PtPbBi<sub>6</sub>I<sub>12</sub> in R-3, chlorine at the iodine position (Cl<sub>I</sub>) (2-fold site), on 1 of 24 sublattice sites by r2SCAN meta-GGA (remark: doubtful: it includes the strain energy of another functional's geometry) => substitution energy -0.53 eV